PdZn3 (space group Pm-3m), (111) surface, 6.6 Å film by HSE06 (remark: doubtful) → density of states within about 0.2 eV of the Fermi level 0.268 states/eV per atom
Hf2C(11-20) surface (space group R-3m, rhombohedral), 8.1 Å film by PBEsol (remark: doubtful: the average over energy may be far from the value at the Fermi level itself, and can even change the other way) → density of states within about 0.2 eV of the Fermi level 0.744 states/eV per atom